Computed values

formula; space group; functional; result
PtRhO4; #10; r2SCAN meta-GGA; mass that the first step gives off as O2 2.9 %
CaAl2SiO6; #5; r2SCAN meta-GGA; bulk modulus 150 GPa